DFT results

WTiMnO₆ [P-31c, No. 163] | r²SCAN+U | mean Bader charge (Mn): 1.65 e | mean Bader charge (Ti): 2.37 e | mean Bader charge (W): 3.19 e | mean Bader charge (O): -1.20 e
In₆Sc₅Y [Immm, No. 71] | DFT (r2SCAN) | mean Bader charge (Y): 1.31 e | mean Bader charge (Sc): 1.25 e | mean Bader charge (In): -1.26 e
Ni5(SeO3)4Cl2 [P-1] | r²SCAN+U | mean Bader charge (Ni): 1.36 e | mean Bader charge (Se): 2.06 e | mean Bader charge (Cl): -0.65 e | mean Bader charge (O): -1.14 e
HgTlKCl₄ [P2₁/m, No. 11] | r²SCAN+rVV10 | mean Bader charge (K): 0.87 e | mean Bader charge (Tl): 0.78 e | mean Bader charge (Hg): 0.82 e | mean Bader charge (Cl): -0.62 e
HTeSe₂ [C2/m, No. 12] | r²SCAN+rVV10 | mean Bader charge (H): -0.05 e | mean Bader charge (Te): 0.60 e | mean Bader charge (Se): -0.27 e
CdPd₅As [P4/mmm, No. 123] | DFT (r2SCAN) | mean Bader charge (Pd): -0.15 e | mean Bader charge (Cd): 0.54 e | mean Bader charge (As): 0.22 e
ZnCuLa [P-6m2, No. 187] | DFT (r2SCAN) | mean Bader charge (La): 1.37 e | mean Bader charge (Cu): -0.77 e | mean Bader charge (Zn): -0.60 e
Zn₅AgY₆ [Cmmm, No. 65] | DFT (r2SCAN) | mean Bader charge (Y): 1.51 e | mean Bader charge (Ag): -1.65 e | mean Bader charge (Zn): -1.48 e
C3H9Cl3GaSb [Pnma] | r²SCAN+rVV10 | mean Bader charge (Ga): 1.37 e | mean Bader charge (Sb): 1.22 e | mean Bader charge (C): -0.46 e | mean Bader charge (H): 0.07 e | mean Bader charge (Cl): -0.63 e
BaC₂ [C2/c, No. 15] | DFT (r2SCAN) | mean Bader charge (Ba): 1.56 e | mean Bader charge (C): -0.78 e
C15H9NO4 [P-1] | r²SCAN+rVV10 | mean Bader charge (C): 0.14 e | mean Bader charge (H): 0.10 e | mean Bader charge (O): -0.84 e | mean Bader charge (N): 0.35 e
Ru2O5 [C2/m] | DFT (r2SCAN) | mean Bader charge (Ru): 2.12 e | mean Bader charge (O): -0.85 e
Zn2P2S6 [R-3] | r²SCAN+rVV10 | mean Bader charge (Zn): 1.01 e | mean Bader charge (P): 1.27 e | mean Bader charge (S): -0.76 e
Hf2AuZn6 [P-3m1] | DFT (r2SCAN) | mean Bader charge (Hf): 1.40 e | mean Bader charge (Au): -1.23 e | mean Bader charge (Zn): -0.26 e
AgGa4Al [C2/c] | DFT (r2SCAN) | mean Bader charge (Ag): -0.30 e | mean Bader charge (Ga): -0.14 e | mean Bader charge (Al): 0.86 e
CeRhAl4Si2 [P4/mmm] | DFT (r2SCAN) | mean Bader charge (Ce): 1.41 e | mean Bader charge (Rh): -4.40 e | mean Bader charge (Al): 1.73 e | mean Bader charge (Si): -1.96 e
Ga₃Zn₄La₂Si [P-4m2, No. 115] | DFT (r2SCAN) | mean Bader charge (La): 1.47 e | mean Bader charge (Zn): -0.23 e | mean Bader charge (Ga): -0.47 e | mean Bader charge (Si): -0.62 e
AgAuSn [R-3m] | DFT (r2SCAN) | mean Bader charge (Ag): 0.05 e | mean Bader charge (Au): -0.60 e | mean Bader charge (Sn): 0.55 e
CdI2-type NiTe₂ | r²SCAN+rVV10 | mean Bader charge (Ni): 0.07 e | mean Bader charge (Te): -0.03 e
Ni₂₁Sb₂P₆ [Fm-3m, No. 225] | DFT (r2SCAN) | mean Bader charge (Ni): 0.08 e | mean Bader charge (Sb): 0.36 e | mean Bader charge (P): -0.41 e
C₈H₁₆Au₂N₈Ni [C2/m, No. 12] | r²SCAN+rVV10 | mean Bader charge (Ni): 1.24 e | mean Bader charge (Au): 0.30 e | mean Bader charge (C): 0.59 e | mean Bader charge (N): -1.26 e | mean Bader charge (H): 0.22 e
Bi [Cmmm] | r²SCAN+rVV10 | mean Bader charge (Bi): 0.00 e
Sr3V2O3S4 [P63] | DFT (r2SCAN) | mean Bader charge (Sr): 1.61 e | mean Bader charge (V): 1.81 e | mean Bader charge (O): -1.14 e | mean Bader charge (S): -1.25 e
C₁₅H₉F₅N₂O₃ [P-1, No. 2] | r²SCAN+rVV10 | mean Bader charge (C): 0.37 e | mean Bader charge (H): 0.11 e | mean Bader charge (O): -0.74 e | mean Bader charge (N): -0.48 e | mean Bader charge (F): -0.67 e
W₂Sr₃N₆ [I4/mmm, No. 139] | DFT (r2SCAN) | mean Bader charge (Sr): 1.52 e | mean Bader charge (W): 2.41 e | mean Bader charge (N): -1.56 e
MnTiGeO6 [P42nm] | r²SCAN+U | mean Bader charge (Mn): 2.07 e | mean Bader charge (Ti): 2.43 e | mean Bader charge (Ge): 2.58 e | mean Bader charge (O): -1.18 e
C₂H₇NO₂S [P2₁/c, No. 14] | r²SCAN+rVV10 | mean Bader charge (C): 0.05 e | mean Bader charge (H): 0.14 e | mean Bader charge (O): -1.40 e | mean Bader charge (N): -1.42 e | mean Bader charge (S): 3.15 e
TiTa6C3S6 [C2/m] | DFT (r2SCAN) | mean Bader charge (Ti): 1.59 e | mean Bader charge (Ta): 1.85 e | mean Bader charge (C): -2.05 e | mean Bader charge (S): -1.09 e
GaPt₈Si₂ [C2/m, No. 12] | DFT (r2SCAN) | mean Bader charge (Pt): -0.57 e | mean Bader charge (Ga): 0.96 e | mean Bader charge (Si): 1.80 e
ReLaK₂O₆ [Fm-3m, No. 225] | DFT (r2SCAN) | mean Bader charge (K): 0.87 e | mean Bader charge (La): 2.18 e | mean Bader charge (Re): 3.17 e | mean Bader charge (O): -1.18 e
CuPd₁₄Te [Amm2, No. 38] | DFT (r2SCAN) | mean Bader charge (Pd): -0.05 e | mean Bader charge (Cu): 0.30 e | mean Bader charge (Te): 0.45 e
K2HgPo [Fm-3m] | r²SCAN+rVV10 | mean Bader charge (K): 0.76 e | mean Bader charge (Hg): -0.26 e | mean Bader charge (Po): -1.26 e